Computed values

Task: estimate the r²SCAN+rVV10 result for orthorhombic AgF₅OV [Imm2, orthorhombic].
Answer: magnetic moment 0.00 μB per atom

Task: estimate the DFT (r2SCAN) result for PdIn [Pm-3m].
Answer: magnetic moment 0.00 μB per atom